Relaxed structures from a DFT study of the etch step (*NH)2(*O)Si(OH) + H2O(g) + H2O(g) → (*NH)2Si(OH)2 + *OH + H2O(g) (H2O breaking the Si-O back bond, with a second H2O as the proton's relay) on amorphous Si2N2O with 1.7 NH2, 3.4 OH and 3.4 NH per nm²

They can include metastable forms, forms that only their symmetry keeps from distorting, and reference structures, such as a clean host or a free molecule. Many lattices were held, and may come from another functional. Learned potentials proposed many of the starting structures, and made any amorphous part.

A slab (26 H, 38 N, 19 O and 35 Si atoms), relaxed in r2SCAN+rVV10 with the first 43 atoms held:
118
Lattice="10.922 0 0 0.0679 10.7905 0 0 0 27.5" pbc="T T F"
H 0.708 9.594 6
H 10.115 7.177 6.79
N 0.896 10.101 6.853
H 7.609 5.787 6.981
H 4.85 7.588 7.139
H 3.106 3.447 7.18
H 0.412 4.178 7.151
H 6.426 8.573 7.28
H 3.903 5.499 7.486
H 7.761 3.693 7.649
O 9.733 1.228 7.785
H 4.053 0.94 7.923
N 7.094 8.241 7.956
Si 10.594 10.637 7.956
N 2.712 3.195 8.079
Si 4.576 6.609 8.206
Si 7.427 6.565 8.23
Si 10.137 7.73 8.165
N 9.49 9.339 8.226
N 7.232 0.273 8.261
Si 1.631 9.395 8.302
H 3.095 9.39 8.338
N 7.762 3.069 8.437
Si 1.142 3.917 8.402
H 6.286 0.528 8.525
Si 8.35 1.501 8.583
N 0.922 7.84 8.628
Si 3.59 1.934 8.909
Si 7.85 9.495 8.861
N 6.018 6.035 9.082
N 8.939 6.819 9.06
N 0.775 10.541 9.269
N 3.588 7.161 9.469
O 0.424 2.97 9.571
N 1.164 5.246 9.554
Si 1.85 6.815 9.665
O 4.874 2.335 9.835
O 2.588 1.441 10.069
Si 8.107 3.356 10.133
N 8.503 1.684 10.305
N 9.365 4.446 10.44
Si 9.002 6.091 10.548
Si 0.161 4.258 10.594
Si 1.462 0.437 10.611
N 7.661 9.66 10.618
Si 6.161 5.457 10.719
N 6.689 3.824 10.953
Si 3.835 7.169 11.194
Si 7.777 0.538 11.257
Si 5.578 2.549 11.282
O 10.331 6.613 11.293
N 2.101 7.246 11.349
O 2.447 10.026 11.281
N 7.513 6.316 11.369
O 4.799 5.885 11.484
N 0.452 1.037 11.902
N 6.275 1.095 11.955
Si 1.799 8.764 12.066
N 0.132 9.098 12.083
O 4.386 8.377 12.15
O 4.603 3.276 12.304
N 0.38 4.021 12.341
Si 7.955 9.234 12.334
N 8.814 10.74 12.542
Si 10.396 7.641 12.557
Si 10.478 10.609 12.693
Si 0.823 2.428 12.88
Si 7.953 6.432 13.013
N 8.799 7.923 12.969
N 2.43 2.314 13.372
N 6.635 9.389 13.444
Si 5.912 0.229 13.462
Si 3.689 3.454 13.604
Si 10.674 5.066 13.713
N 8.914 5.169 13.735
N 0.315 6.723 13.711
N 2.308 8.645 13.724
Si 3.975 9.006 13.662
O 3.438 5.018 13.779
N 4.293 10.722 13.794
O 10.868 2.117 14.257
N 6.827 6.5 14.273
O 10.745 10.432 14.323
Si 3.231 1.204 14.446
H 3.028 5.454 14.573
O 6.571 1.107 14.681
Si 1.383 7.601 14.739
Si 6.446 8.148 14.708
N 4.316 2.513 14.931
O 6.687 3.821 14.951
Si 7.67 5.115 14.993
N 4.75 8.198 14.951
H 4.39 7.257 15.078
Si 0.321 0.863 15.238
N 0.33 4.524 15.23
Si 5.963 2.432 15.418
N 2.004 0.709 15.538
H 10.921 3.598 15.47
H 10.869 9.066 15.553
N 2.254 6.44 15.69
O 0.554 8.402 15.918
O 7.337 8.561 16.016
H 2.293 10.789 16.229
H 2.864 6.887 16.372
Si 1.26 5.231 16.468
H 7.651 7.799 16.522
N 8.21 5.372 16.584
H 9.525 0.85 16.654
O 10.483 0.942 16.664
H 2.612 3.458 16.68
H 9.183 5.608 16.75
N 6.277 2.208 17.079
O 2.164 4.115 17.229
H 7.907 4.709 17.287
H 6.28 1.258 17.423
H 0.242 6.893 17.473
O 0.365 5.947 17.638
H 5.841 2.815 17.759

A slab (26 H, 38 N, 19 O and 35 Si atoms), relaxed in r2SCAN+rVV10 with the first 43 atoms held:
118
Lattice="10.922 0 0 0.0679 10.7905 0 0 0 27.5" pbc="T T F"
H 0.708 9.594 6
H 10.115 7.177 6.79
N 0.896 10.101 6.853
H 7.609 5.787 6.981
H 4.85 7.588 7.139
H 3.106 3.447 7.18
H 0.412 4.178 7.151
H 6.426 8.573 7.28
H 3.903 5.499 7.486
H 7.761 3.693 7.649
O 9.733 1.228 7.785
H 4.053 0.94 7.923
N 7.094 8.241 7.956
Si 10.594 10.637 7.956
N 2.712 3.195 8.079
Si 4.576 6.609 8.206
Si 7.427 6.565 8.23
Si 10.137 7.73 8.165
N 9.49 9.339 8.226
N 7.232 0.273 8.261
Si 1.631 9.395 8.302
H 3.095 9.39 8.338
N 7.762 3.069 8.437
Si 1.142 3.917 8.402
H 6.286 0.528 8.525
Si 8.35 1.501 8.583
N 0.922 7.84 8.628
Si 3.59 1.934 8.909
Si 7.85 9.495 8.861
N 6.018 6.035 9.082
N 8.939 6.819 9.06
N 0.775 10.541 9.269
N 3.588 7.161 9.469
O 0.424 2.97 9.571
N 1.164 5.246 9.554
Si 1.85 6.815 9.665
O 4.874 2.335 9.835
O 2.588 1.441 10.069
Si 8.107 3.356 10.133
N 8.503 1.684 10.305
N 9.365 4.446 10.44
Si 9.002 6.091 10.548
Si 0.161 4.258 10.594
Si 1.462 0.435 10.613
N 7.66 9.658 10.617
Si 6.161 5.458 10.719
N 6.689 3.824 10.952
Si 3.834 7.17 11.195
Si 7.777 0.535 11.253
Si 5.582 2.547 11.279
O 10.33 6.617 11.291
N 2.101 7.247 11.349
O 2.444 10.026 11.29
N 7.513 6.315 11.371
O 4.799 5.884 11.483
N 0.45 1.037 11.902
N 6.274 1.093 11.95
Si 1.8 8.76 12.079
N 0.134 9.1 12.096
O 4.388 8.374 12.156
O 4.612 3.276 12.306
N 0.38 4.024 12.34
Si 7.954 9.232 12.334
N 8.811 10.739 12.538
Si 10.398 7.639 12.559
Si 10.475 10.612 12.696
Si 0.82 2.431 12.877
Si 7.955 6.431 13.015
N 8.799 7.921 12.971
N 2.43 2.318 13.362
N 6.634 9.39 13.443
Si 5.908 0.227 13.455
Si 3.684 3.459 13.591
Si 10.676 5.067 13.716
N 8.914 5.165 13.737
N 0.318 6.716 13.707
N 2.31 8.626 13.735
Si 3.971 9.003 13.668
O 3.43 5.023 13.767
N 4.291 10.724 13.787
O 10.871 2.13 14.255
N 6.832 6.503 14.281
O 10.724 10.451 14.328
Si 3.225 1.202 14.435
H 3.054 5.482 14.561
O 6.559 1.116 14.673
Si 6.45 8.153 14.713
Si 1.362 7.593 14.762
N 4.302 2.526 14.935
O 6.686 3.825 14.968
Si 7.674 5.117 14.998
N 4.758 8.216 14.964
H 4.379 7.292 15.144
Si 0.319 0.877 15.237
N 0.315 4.53 15.245
Si 5.955 2.436 15.418
N 2.001 0.694 15.517
H 10.828 3.64 15.506
H 10.876 9.095 15.505
N 2.236 6.435 15.717
O 0.539 8.428 15.899
O 7.341 8.574 16.017
H 2.284 10.75 16.184
H 3.044 3.46 16.312
Si 1.411 5.074 16.424
H 2.812 6.895 16.42
H 7.709 7.825 16.505
N 8.232 5.368 16.584
H 9.535 0.83 16.661
O 10.487 0.978 16.666
H 9.197 5.644 16.73
O 2.493 3.968 16.935
N 6.252 2.2 17.082
H 7.964 4.691 17.286
H 6.249 1.245 17.413
H 5.789 2.796 17.755
O 0.603 5.488 17.789
H 0.897 5.047 18.589

A slab (26 H, 38 N, 19 O and 35 Si atoms), relaxed in r2SCAN+rVV10 with the first 43 atoms held:
118
Lattice="10.922 0 0 0.0679 10.7905 0 0 0 27.5" pbc="T T F"
H 0.708 9.594 6
H 10.115 7.177 6.79
N 0.896 10.101 6.853
H 7.609 5.787 6.981
H 4.85 7.588 7.139
H 3.106 3.447 7.18
H 0.412 4.178 7.151
H 6.426 8.573 7.28
H 3.903 5.499 7.486
H 7.761 3.693 7.649
O 9.733 1.228 7.785
H 4.053 0.94 7.923
N 7.094 8.241 7.956
Si 10.594 10.637 7.956
N 2.712 3.195 8.079
Si 4.576 6.609 8.206
Si 7.427 6.565 8.23
Si 10.137 7.73 8.165
N 9.49 9.339 8.226
N 7.232 0.273 8.261
Si 1.631 9.395 8.302
H 3.095 9.39 8.338
N 7.762 3.069 8.437
Si 1.142 3.917 8.402
H 6.286 0.528 8.525
Si 8.35 1.501 8.583
N 0.922 7.84 8.628
Si 3.59 1.934 8.909
Si 7.85 9.495 8.861
N 6.018 6.035 9.082
N 8.939 6.819 9.06
N 0.775 10.541 9.269
N 3.588 7.161 9.469
O 0.424 2.97 9.571
N 1.164 5.246 9.554
Si 1.85 6.815 9.665
O 4.874 2.335 9.835
O 2.588 1.441 10.069
Si 8.107 3.356 10.133
N 8.503 1.684 10.305
N 9.365 4.446 10.44
Si 9.002 6.091 10.548
Si 0.161 4.258 10.594
Si 1.458 0.439 10.614
N 7.654 9.65 10.613
Si 6.162 5.462 10.725
N 6.688 3.826 10.951
Si 7.772 0.527 11.247
Si 3.831 7.201 11.183
Si 5.589 2.538 11.274
O 10.328 6.624 11.29
N 2.103 7.261 11.347
O 2.439 10.03 11.29
N 7.516 6.311 11.377
O 4.797 5.906 11.51
N 0.442 1.048 11.897
N 6.27 1.083 11.947
Si 1.793 8.772 12.09
N 0.126 9.109 12.101
O 4.386 8.386 12.156
O 4.625 3.287 12.294
N 0.402 4.034 12.331
Si 7.947 9.22 12.337
N 8.798 10.732 12.533
Si 10.402 7.641 12.567
Si 10.463 10.624 12.689
Si 0.823 2.441 12.872
Si 7.974 6.416 13.023
N 8.801 7.915 12.979
N 2.434 2.309 13.362
N 6.621 9.359 13.441
Si 5.909 0.204 13.455
Si 3.699 3.415 13.585
H 4.088 5.56 13.556
Si 10.727 5.08 13.73
N 8.952 5.164 13.747
N 0.343 6.731 13.703
N 2.302 8.648 13.741
Si 3.963 9.003 13.676
N 4.289 10.72 13.775
O 3.386 4.971 13.871
O 10.879 2.164 14.256
N 6.823 6.457 14.266
O 10.695 10.501 14.32
Si 3.226 1.184 14.438
O 6.58 1.082 14.669
Si 6.435 8.109 14.717
Si 1.343 7.633 14.795
N 4.329 2.491 14.915
O 6.71 3.794 14.958
Si 7.703 5.086 14.994
N 4.755 8.213 14.956
Si 0.312 0.907 15.239
N 0.431 4.56 15.231
Si 5.979 2.404 15.413
H 4.252 7.436 15.379
H 10.795 9.162 15.398
N 1.993 0.693 15.512
H 0.077 3.651 15.503
O 0.439 8.509 15.84
N 2.205 6.632 15.888
O 7.326 8.507 16.025
H 3.194 3.541 16.216
H 2.261 10.751 16.187
Si 1.543 5.131 16.407
H 7.785 7.767 16.445
N 8.289 5.353 16.564
H 9.534 0.905 16.674
O 10.49 1.02 16.669
H 9.277 5.546 16.693
H 2.39 7.186 16.724
O 2.635 4.009 16.859
N 6.266 2.17 17.076
H 7.95 4.77 17.317
H 6.249 1.217 17.412
H 5.813 2.776 17.746
O 0.73 5.409 17.814
H 0.925 4.78 18.513

A slab (26 H, 38 N, 19 O and 35 Si atoms), relaxed in r2SCAN+rVV10 with the first 43 atoms held:
118
Lattice="10.922 0 0 0.0679 10.7905 0 0 0 27.5" pbc="T T F"
H 0.708 9.594 6
H 10.115 7.177 6.79
N 0.896 10.101 6.853
H 7.608 5.787 6.981
H 4.85 7.588 7.139
H 3.106 3.447 7.18
H 0.412 4.178 7.15
H 6.426 8.573 7.28
H 3.903 5.499 7.486
H 7.761 3.693 7.649
O 9.733 1.228 7.785
H 4.053 0.94 7.923
N 7.094 8.241 7.956
Si 10.594 10.637 7.956
N 2.712 3.195 8.079
Si 4.576 6.609 8.206
Si 7.427 6.565 8.23
Si 10.137 7.73 8.165
N 9.49 9.339 8.226
N 7.232 0.273 8.261
Si 1.631 9.395 8.302
H 3.095 9.39 8.338
N 7.762 3.068 8.436
Si 1.142 3.917 8.402
H 6.286 0.528 8.525
Si 8.35 1.5 8.583
N 0.922 7.84 8.628
Si 3.59 1.934 8.909
Si 7.85 9.495 8.861
N 6.018 6.035 9.082
N 8.939 6.819 9.06
N 0.775 10.541 9.269
N 3.588 7.161 9.469
O 0.424 2.97 9.571
N 1.164 5.246 9.554
Si 1.85 6.815 9.665
O 4.874 2.335 9.835
O 2.588 1.441 10.069
Si 8.107 3.356 10.133
N 8.503 1.684 10.304
N 9.365 4.446 10.44
Si 9.002 6.091 10.548
Si 0.161 4.258 10.594
Si 1.462 0.437 10.611
N 7.661 9.661 10.618
Si 6.161 5.458 10.719
N 6.689 3.824 10.953
Si 3.835 7.168 11.194
Si 7.777 0.538 11.257
Si 5.577 2.55 11.283
O 10.331 6.613 11.292
N 2.101 7.246 11.349
O 2.448 10.026 11.281
N 7.513 6.316 11.37
O 4.8 5.885 11.485
N 0.453 1.037 11.902
N 6.274 1.096 11.956
O 4.387 8.377 12.149
Si 1.8 8.764 12.066
N 0.133 9.099 12.084
O 4.603 3.28 12.304
N 0.382 4.022 12.34
Si 7.956 9.234 12.333
N 8.814 10.74 12.541
Si 10.397 7.641 12.557
Si 10.479 10.61 12.693
Si 0.826 2.429 12.88
Si 7.956 6.433 13.014
N 8.801 7.924 12.969
N 2.432 2.314 13.374
N 6.635 9.387 13.442
Si 5.912 0.227 13.462
Si 3.692 3.453 13.608
Si 10.674 5.065 13.712
N 8.916 5.17 13.732
N 0.316 6.722 13.711
N 2.31 8.645 13.724
Si 3.976 9.004 13.661
O 3.441 5.017 13.79
N 4.294 10.719 13.796
O 10.868 2.119 14.255
N 6.832 6.501 14.277
O 10.745 10.435 14.324
Si 3.233 1.203 14.448
H 3.021 5.445 14.582
O 6.576 1.099 14.684
Si 1.384 7.601 14.737
Si 6.446 8.149 14.708
N 4.322 2.507 14.929
O 6.689 3.814 14.926
N 4.75 8.191 14.949
Si 7.67 5.109 14.99
H 4.394 7.246 15.063
Si 0.32 0.869 15.238
N 0.33 4.521 15.228
Si 5.969 2.43 15.411
N 2.003 0.712 15.54
H 10.915 3.599 15.474
H 10.875 9.078 15.534
N 2.245 6.44 15.698
O 0.551 8.411 15.909
O 7.335 8.575 16.013
H 2.29 10.788 16.228
H 2.861 6.884 16.376
Si 1.225 5.254 16.478
H 7.624 7.823 16.547
N 8.194 5.337 16.588
H 9.523 0.867 16.652
O 10.482 0.954 16.663
H 2.533 3.463 16.769
H 9.15 5.623 16.778
N 6.297 2.225 17.073
O 2.097 4.149 17.29
H 7.92 4.632 17.262
H 6.3 1.277 17.427
H 0.2 6.95 17.409
O 0.302 6.005 17.603
H 5.861 2.838 17.748

A slab (26 H, 38 N, 19 O and 35 Si atoms), relaxed in r2SCAN+rVV10 with the first 43 atoms held:
118
Lattice="10.922 0 0 0.0679 10.7905 0 0 0 27.5" pbc="T T F"
H 0.708 9.594 6
H 10.115 7.177 6.79
N 0.896 10.101 6.853
H 7.609 5.787 6.981
H 4.85 7.588 7.139
H 3.106 3.447 7.18
H 0.412 4.178 7.151
H 6.426 8.573 7.28
H 3.903 5.499 7.486
H 7.761 3.693 7.649
O 9.733 1.228 7.785
H 4.053 0.94 7.923
N 7.094 8.241 7.956
Si 10.594 10.637 7.956
N 2.712 3.195 8.079
Si 4.576 6.609 8.206
Si 7.427 6.565 8.23
Si 10.137 7.73 8.165
N 9.49 9.339 8.226
N 7.232 0.273 8.261
Si 1.631 9.395 8.302
H 3.095 9.39 8.338
N 7.762 3.069 8.437
Si 1.142 3.917 8.402
H 6.286 0.528 8.525
Si 8.35 1.501 8.583
N 0.922 7.84 8.628
Si 3.59 1.934 8.909
Si 7.85 9.495 8.861
N 6.018 6.035 9.082
N 8.939 6.819 9.06
N 0.775 10.541 9.269
N 3.588 7.161 9.469
O 0.424 2.97 9.571
N 1.164 5.246 9.554
Si 1.85 6.815 9.665
O 4.874 2.335 9.835
O 2.588 1.441 10.069
Si 8.107 3.356 10.133
N 8.503 1.684 10.305
N 9.365 4.446 10.44
Si 9.002 6.091 10.548
Si 0.161 4.258 10.594
Si 1.463 0.434 10.613
N 7.665 9.664 10.614
Si 6.162 5.458 10.719
N 6.689 3.825 10.952
Si 3.831 7.162 11.194
Si 7.781 0.54 11.261
Si 5.579 2.552 11.281
O 10.329 6.619 11.29
N 2.098 7.243 11.349
O 2.446 10.02 11.281
N 7.512 6.318 11.371
O 4.798 5.88 11.483
N 0.46 1.035 11.911
N 6.279 1.101 11.962
Si 1.799 8.76 12.071
N 0.133 9.1 12.096
O 4.382 8.365 12.154
O 4.597 3.277 12.296
N 0.383 4.024 12.341
Si 7.958 9.227 12.32
N 8.813 10.736 12.545
Si 10.399 7.638 12.561
Si 10.48 10.61 12.704
Si 0.829 2.434 12.882
Si 7.963 6.429 13.015
N 8.8 7.923 12.971
Si 5.898 0.208 13.443
N 2.434 2.325 13.387
N 6.621 9.372 13.406
Si 3.706 3.451 13.611
Si 10.67 5.066 13.724
N 8.915 5.165 13.728
N 0.317 6.717 13.71
N 2.305 8.634 13.73
Si 3.966 8.996 13.661
O 3.483 5.016 13.807
N 4.281 10.711 13.768
O 10.87 2.123 14.255
N 6.831 6.5 14.28
O 10.73 10.443 14.34
Si 3.237 1.195 14.437
H 3.062 5.466 14.587
O 6.549 1.02 14.719
Si 1.377 7.588 14.75
Si 6.442 8.144 14.683
O 6.795 3.728 14.832
N 4.348 2.489 14.922
Si 7.651 5.104 14.984
N 4.757 8.213 14.959
H 4.382 7.288 15.144
Si 0.328 0.877 15.242
N 0.329 4.526 15.24
Si 6.007 2.415 15.393
N 2.011 0.691 15.524
H 10.925 3.598 15.476
H 10.873 9.06 15.552
N 2.261 6.434 15.692
O 0.553 8.394 15.922
O 7.378 8.521 15.977
H 7.445 9.464 16.163
H 2.293 10.75 16.196
H 2.846 6.888 16.392
H 2.816 3.467 16.51
Si 1.331 5.169 16.464
N 8.013 5.366 16.616
O 10.501 0.998 16.672
H 9.541 1.067 16.668
H 8.281 6.31 16.867
N 6.382 2.325 17.054
O 2.304 4.036 17.102
H 8.563 4.696 17.135
H 5.966 1.598 17.619
H 6.38 3.197 17.568
H 0.2 6.666 17.606
O 0.535 5.774 17.754
